{"compound": "unsupported (100) nanosheet comprising 3 cationic layers of antipolar Pbca-HfO2", "system": "bare slab, Miller indices for a 10.0 × 5.2 × 5.0 Å cell", "method": "r2SCAN+rVV10", "remark": "not checked against measurements; it may have no barrier to the lower form; only metastable", "cation sublattice layer spacing L1–L2 (L1 at the face with the higher vacuum level E_vac) [Å]": 2.659, "cation sublattice layer spacing L2–L3 (L1 at the face with the higher vacuum level E_vac) [Å]": 2.282}
{"compound": "a free-standing (010) film of 7 cation layers cut from monoclinic (P21/c) ZrO2", "system": "bare", "method": "r2SCAN+rVV10", "remark": "not checked against measurements", "separation of cation layers 1 and 2 (layer 1 outermost, mean of the two faces) [Å]": 2.409, "separation of cation layers 2 and 3 (layer 1 outermost, mean of the two faces) [Å]": 2.655, "separation of cation layers 3 and 4 (layer 1 outermost, mean of the two faces) [Å]": 2.607}